Simulation summary

diffusion of B along the (112̄2)[11̄00] symmetric tilt GB in hcp Ru was studied in RPBE (remark: the same calculation in r2SCAN missed its lab check), where its energy of B in the substitutional position above its ground-state configuration there equals 1.91 eV and its interstitial B energy relative to the most stable B site there equals 0.00 eV.
Within HSE06 on r²SCAN geometries, an O atom (neighbours Ga at 1.89 Å (which has 4 O), In at 2.09 Å (5 O), In at 2.22 Å (5 O), In at 2.30 Å (5 O); 2.52 Å from the defect) at an O vacancy holding one H (charge -1; as H on metal; the missing O was bonded to 1 In and 2 Ga; nearest metals Ga at 1.6 Å, Ga at 1.6 Å, In at 2.3 Å, In at 3.4 Å and Ga at 3.6 Å) in amorphous indium gallium oxide with an atomic In:Ga ratio of 1:1 (remark: such values missed their lab check; a learned potential made the glass; metals trap two of the electrons, and in HSE06 such forms are almost never as stable as charge +1) is found to have a ¹⁷O NMR quadrupolar coupling parameter C_Q of 3.48 MHz and an EFG asymmetry parameter η of 0.46.
A freestanding [110]-oriented nanowire, 0.86 nm in diameter, of triniobium aluminide (Pm3̄n, No. 223) (24 atoms/cell, cell formula Al₆Nb₁₈) was studied in RPBE on rescaled r²SCAN geometries (remark: functionals differ widely on its moments), where its N(E_F) equals 0.985 states/(eV atom).
the reaction CH₂NH* → CH₂* + NH* on Al/Cu-terminated η2-CuAl(001) (axes b < c < a) was studied in r²SCAN+rVV10//rev-vdW-DF2 (remark: the same calculation in rev-vdW-DF2 missed its lab check), where its E_a from the adsorbed reactant equals 1.81 eV and its apparent activation barrier, referenced to the gas-phase reactant equals -0.39 eV.
the gas-phase dissociative ionization e⁻ + AsH(OiPr)2 → AsH(OiPr)⁺ + OiPr + 2 e⁻ was studied in CCSD(T)//ωB97X-D3(BJ) (remark: not checked against measurements), where its minimum energy thermochemically required for the reaction at 0 K equals 10.94 eV.
Within DFT-HSE06, a substitutional chromium impurity (Cr_Ge) in alpha-germanium (at the measured lattice, charge -1, spin 3/2, about C3v symmetry, nucleus: Cr with 4 Ge at 2.45 to 2.46 Å, part of the defect and with the most spin) (remark: not checked against measurements; may be spin-contaminated; sensitive to the k-mesh; rough, as it's sensitive to the k-mesh) is found to have a ⁵³Cr quadrupole coupling constant of 29.2 MHz and an EFG asymmetry parameter η of 0.00.
one Pt atom on free-standing pristine monolayer 1H-MoS2, at 6% biaxial tension was studied in rev-vdW-DF2 on r²SCAN+rVV10 geometries (remark: not checked against measurements; assumes that the spin changes freely), where its penetration barrier through the sheet from the landing site equals 1.31 eV.
An ordered monolayer of the phosphonic acid C18H39O3P (R-PO(OH)2 → RPO3H* + ½ H2, R = octadecyl) on bare Ni(111) (3.85 molecules per nm², 1 per cell) was studied in rev-vdW-DF2 (remark: this kind of calculation missed its lab check; such changes were mostly too negative), where its work function difference (coated minus uncoated) equals -1.16 eV.
A Zn atom (bonded to 4 O; 3.38 Å from the defect) at an O vacancy holding one H (charge +1; as H on metal; the missing O was bonded to 1 Ga and 3 Zn; nearest metals Ga at 1.7 Å, Zn at 2.0 Å, Zn at 2.3 Å, Zn at 2.4 Å and Zn at 3.4 Å) in amorphous Ga-Zn oxide (Ga:Zn = 1:5) was studied in DFT-r2SCAN (remark: not checked against measurements; a learned potential made the glass; without the cell's charged background, about 0.2 eV higher per unit of positive charge; with the core hole its sign may differ), where its Zn 1s BE shift (initial state only) vs. mean Zn BE of the defect-free film equals -0.04 eV and its initial-state zinc 1s core-electron binding energy minus that of the same atom without the defect equals 0.36 eV.
A hydrogen–magnesium defect pair (Hᵢ–Mg_Ga) in zincblende gallium(III) arsenide (F4̄3m, No. 216) (charge -1, spin 1/2, about Cs symmetry, nucleus: As with 1 H at 1.71 Å, 3 Ga at 2.45 to 2.57 Å and 1 Mg at 2.58 Å, 1.71 Å from the atom with the most spin) was studied in DD-PBE0 on HSE06 geometries (remark: this charge is never the stable one; not fully relaxed), where its eQV_zz/h at the ⁷⁵As nucleus equals 109 MHz and its net spin within the atom's Voronoi cell equals 0.120 electrons.
Within DFT-r2SCAN, an extra Rh atom in amorphous Nb2O5 (charge +2, mean over cells' lowest sites) (remark: a learned potential made the glass) is found to have a Q_B(Rh) of 1.08 e and a M_tot of 1 μ_B.
Within DFT-r2SCAN, the recoil ejection of AlF from the surface of reconstructed a-Al₂O₃ surface with F (outward-normal kick to the whole AlF group incl. shared ligands, 4 Al-O, 1 Al-F and 1 F-Al bonds to the surface, Al 2.99 Å below the highest atom, 1.11 nm² cell, 0 K) (remark: a learned potential made the glass) is found to have a pre-kick mean Al-O bond length to the surface of 1.92 angstrom, an interatomic distance in the Al–F bond to the surface before momentum transfer of 1.93 angstrom, an interatomic distance in the F–Al bond to the surface before momentum transfer of 1.85 angstrom, an Al-F bond length within the group before the kick of 1.82 angstrom, a net Bader charge on the group before the kick of 1.66 e and a net Bader charge of the kicked aluminum atom prior to recoil of 2.53 e.
gaseous Ti(NH2)2(NMe2) (name: diamido(dimethylamido)titanium) was studied in G0W0@ωB97X-D3(BJ)//ωB97X-D3(BJ) (remark: not checked against measurements), where its binding energy of occupied level 7, counted from the highest, with levels of like energy grouped equals 13.1 eV, its binding energy of occupied level 8, counted from the highest, with levels of like energy grouped equals 13.8 eV, its binding energy of occupied level 9, counted from the highest, with levels of like energy grouped equals 15.0 eV, its binding energy of occupied level 10, counted from the highest, with levels of like energy grouped equals 15.4 eV, its binding energy of occupied level 11, counted from the highest, with levels of like energy grouped equals 15.7 eV and its binding energy of occupied level 12, counted from the highest, with levels of like energy grouped equals 15.9 eV.
GaN(0001), with OH on three in four of the top Ga atoms and H2O on the rest, after adsorbing 1.9 HF per nm² (1.05 nm² cell) was studied in RPBE//r²SCAN+rVV10 (remark: a rebuilt layer, which a real surface needn't reach; the polar slab has an unscreened field; the starting surface has a lower form), where its ΔE_vac vs. the unmodified surface (referenced to the potential deep in the slab) equals 0.16 eV.
A Zn atom (bonded to 4 O at 1.93 to 1.99 Å) in amorphous In-Ga-Zn oxide (In:Ga:Zn = 4:1:1) (defect-free, quenched sample 7) was studied in DFT-r2SCAN (remark: such values missed their lab check; a learned potential made the glass; the sign means little, as η is near 1), where its ⁶⁷Zn quadrupole coupling C_Q (eQV_zz/h) equals -15.2 MHz and its EFG asymmetry parameter η equals 0.93.
the ligand-exchange reaction (COD)Pt(CH₃)₂ + BCl₃ → (COD)Pt(CH₃)Cl + BCl₂CH₃ in the gas phase (cod: 1,5-cyclooctadiene) was studied in transition-state theory with Eckart tunneling on ωB97M-V//ωB97X-D3(BJ) (remark: not checked against measurements; a far lower saddle may exist), where its base-10 logarithm of the limiting high-pressure rate constant k_∞ in cm³ molecule⁻¹ s⁻¹ at 100 °C equals -18.3, its base-10 logarithm of the limiting high-pressure rate constant k_∞ in cm³ molecule⁻¹ s⁻¹ at 200 °C equals -17.8, its base-10 logarithm of the limiting high-pressure rate constant k_∞ in cm³ molecule⁻¹ s⁻¹ at 300 °C equals -17.5 and its base-10 logarithm of the limiting high-pressure rate constant k_∞ in cm³ molecule⁻¹ s⁻¹ at 400 °C equals -17.2.